First-principles data

Q: What does RPBE on r2SCAN geometries give for Al replacing Nb (Al_Nb) in tetragonal Nb4N3 (I4/mmm) (lowest-energy inequivalent site) (remark: not checked against measurements)?
A: The solution energy of Al relative to bulk Al and bulk Nb is 0.83 eV.

Q: What does r²SCAN give for Al-doped SiGe (F-43m, 6.25% of Ge sites substituted, 1.5×10²¹ cm⁻³) (ordered alloy supercell, periodic charge-neutral doping, pristine r2SCAN lattice constants, SOC not included) (remark: not checked against measurements)?
A: The rms hole–defect scattering matrix element of the dopant multiplied by supercell volume Ω, for q = 0.80 Å⁻¹ at 0.36 eV from the valence band maximum is 82 eV Å³.

Q: What does rev-vdW-DF2//r2SCAN+rVV10 give for the reaction Ge2H6(g) → GeH3* + GeH3* (dissociative adsorption; the two halves go to facing atoms of two dimer rows) at whichever two nearby dimer atoms give the lowest path (bare Si and bare Si) on clean Si(001)-2×1, strained by −3.0% in its plane (2.22 nm² cell) (remark: r2SCAN+rVV10 missed its lab check on barriers; a state with two lone dangling bonds may have a lower, spin-polarized form)?
A: The activation energy from the adsorbed state is 0.67 eV, the ΔE‡ measured from the infinitely separated reactants is 0.00 eV, the ΔE‡_rev is 1.61 eV and the overall activation energy, largest rise from any state to a later one is 0.67 eV.

Q: What does PBEsol give for S diffusing interstitially in beta-gallia (C2/m) (path: the lowest for long-range travel along one line, charge 0) (remark: a rival form or path lies close; not checked against measurements)?
A: The lowest principal component of the activation elastic dipole tensor, transition state minus the orientation average of the ground state (positive if the crystal expands) is -9.0 eV, the ΔP2 (ΔP1 ≤ ΔP2 ≤ ΔP3), principal values of the saddle-point elastic dipole minus the orientation-averaged ground-state dipole, positive = expansive is -4.0 eV and the ΔP_max, largest principal elastic dipole of the transition state after subtracting the orientation-averaged ground-state dipole (positive for dilatation of the crystal) is 3.5 eV.

Q: What does ωB97M-V/SMD//B3LYP-D4 give for the aqueous cleavage of the Si-Si bond of SiH2(OH)-SiH2CH3 (a cluster model of carbon-doped silicon) by F⁻ (3 additional explicit water molecules, 1 M etchant, associative mechanism) (remark: this method missed its lab check; no saddle was found, so a constrained structure stands in for it)?
A: The ΔE_elec of TS1 (Si-F formation) vs. separated reactants is -15.5 kJ/mol.

Task: estimate the r2SCAN+rVV10 result for a single H2O molecule on a free-standing nanoporous h-BN monolayer (one N and its three nearest neighbours removed, 6 pore-edge atoms substituted by O).
Answer: ZPE correction (permeation TS minus free-gas reference) 0.132 eV

Task: estimate the r2SCAN with semicore states result for an O atom (bonded to 2 In and 2 Zn at 1.91 to 2.17 Å) in amorphous phase of In-Ga-Zn-O with 5:1:3 cation stoichiometry (undefected host, quenched structure no. 4) (remark: such values missed their lab check; a learned potential made the glass).
Answer: oxygen-17 quadrupolar coupling C_Q 1.98 MHz

Task: estimate the r2SCAN+rVV10 result for a free-standing α-Al2O3(0001) thin film (corundum, R-3c, 8 cation layers) (indexing cell 4.8 × 4.8 × 13.0 Å, biaxial strain: -2%, adsorbates: none) (remark: not checked against measurements; the k-mesh can miss a band edge).
Answer: ionisation energy I (mean of top and bottom faces) 6.19 eV, electron affinity χ (two-surface average) 1.19 eV and calculated band gap (counting any surface states) 5.0 eV

Q: What does PBEsol give for Al,Ce-codoped m-ZrO2 (P21/c), 6.25% Al and 3.12% Ce per cation site, compensating V_O on 1.56% of O sites (no applied stress, one SQS realization with cell contents Zr29Al2CeO63)?
A: The mean static k value at fixed strain is 21.3, the lowest principal static κ at fixed strain is 18.2, the second-largest principal static permittivity at constant strain is 22.7 and the largest principal low-frequency dielectric constant, clamped (fixed strain) is 23.2.

Q: What does LAK give for antiperovskite PbSc3B (r2SCAN-relaxed structure)?
A: The resistivity–mean free path product, constant-λ approximation is 72.3 ×10⁻¹⁶ Ω m².

Q: What does RPBE//rev-vdW-DF2 give for the reaction MoO2(NH)Br* → MoO2(NH)* + Br* on Mo/N-terminated β-Mo2N(001) (remark: this method puts whole depositions too far uphill; the program warned about an electronic state)?
A: The ΔrE for separately adsorbed species is -0.04 eV.

Q: What does transition-state theory on r2SCAN+rVV10 (no better than guessing on published processes) give for the initial uptake of MoO2Br2 with no inhibitor on bare TiN(100) versus amorphous SiO2 with 4.1 OH per nm² (precursor at 10 Pa) (remark: this method missed its lab check on sticking probabilities; first steps on ideal surfaces, not a film's selectivity; one patch of a glass that a learned potential made; the limits are for a further step that takes 1 s or no time; the slab has a lower form; this approach missed its lab check on selectivity; uptake on TiN(100) may be too high)?
A: The lower bound on log10 of the TiN(100):SiO2 uptake-rate ratio at 250 °C is 2.2, the lower bound on log10 of the TiN(100):SiO2 uptake-rate ratio at 400 °C is 2.8, the lower bound on log10 of the TiN(100):SiO2 uptake-rate ratio at 550 °C is 3.2, the upper limit of log10 of the uptake rate on TiN(100) over that on SiO2 at 250 °C is 4.6, the upper limit of log10 of the uptake rate on TiN(100) over that on SiO2 at 400 °C is 4.7 and the upper limit of log10 of the uptake rate on TiN(100) over that on SiO2 at 550 °C is 4.7.

Task: estimate the r2SCAN ΔSCF result for a vacancy of W in 2H-WSe2 (P63/mmc) (2H polytype, at the measured lattice, charge 0, atom: W with 6 Se at 2.44 to 2.56 Å, 3.3 Å from the defect) (remark: such values missed their lab check, which had only other elements; the ground state's spin is unsure).
Answer: initial-state component of the tungsten 4f XPS chemical shift, referenced to the defect-free host 0.22 eV

Q: What does TASK give for Sn on Zn's site with added H near the interface of amorphous Al2O3 on amorphous InGaZn4O7 (2.3 Å into the amorphous InGaZn4O7 from interface 1) (remark: one site in one model; the glass itself may hold the carrier; the same calculation in HSE06 missed its lab check)?
A: The (+3/+1) charge transition level above the a-InGaZn4O7 VBM is 2.04 eV.

Q: What does rev-vdW-DF2//r2SCAN+rVV10 give for the reaction MoF6 → MoF5* + F* on W(110) surface covered by half a monolayer of oxygen on triply coordinated sites in a (2×1) pattern (cell footprint 1.13 nm²) (remark: not checked against measurements; other bonds change too)?
A: The reaction energy to the adsorbed products, relative to the separated reactants is -1.24 eV.

Q: What does RPBE give for Cl substituting for Si at the coincidence interface of tetragonal MoSi2(110) with β-Si3N4(0001) (one solute atom per 0.53 nm², matched at 3:1 surface cells, rotated by 29.9°, Si3N4 strained by 3.1% and 2.8%) (remark: the same calculation in r2SCAN missed its lab check; an idealized interface, with no sites tried inside the Si3N4; the fracture surfaces are metastable)?
A: The effect of solute on work of separation, per solute atom, Rice-Wang (positive = cohesion-enhancing, negative = embrittling), MoSi2-side fracture surface carrying the solute is -1.63 eV.